1. ordered Rb0.5K0.5GaH in No. 8: LDA (remark: doubtful: it includes the strain energy of another functional's geometry) E_mix (ref. KGaH and RbGaH, both R-3m) 3.336 meV per atom